DFT-PBEsol predicts that Cd1 O3 Sr2 (Immm, no. 71) (remark: without LO-TO splitting) has a highest zone-center phonon frequency of 397 cm⁻¹.